Calculated properties

InSeS (space group P2_1/c, #14), neutral point defect O_i, 24-atom supercell, referenced to the pure elements by DFT-PBEsol -> formation enthalpy -0.77 eV
Cs2PtCl4 (space group P4/mmm, #123), neutral point defect V_Cl, 28-atom supercell, referenced to the pure elements by hybrid DFT (HSE06) (remark: doubtful: it includes the strain energy of another functional's geometry) -> formation enthalpy 2.85 eV
Y2Pt5Si2 (space group P4/mmm, #123), neutral point defect V_Si, 36-atom supercell, referenced to the pure elements by PET-MAD-S 1.6 (machine-learned potential) -> formation enthalpy 2.22 eV
Cu2ZnSnSe2Te2 (space group Fmm2, #42), neutral point defect Zn_Cu, 32-atom supercell, referenced to the pure elements by DFT (r2SCAN) -> formation enthalpy -0.30 eV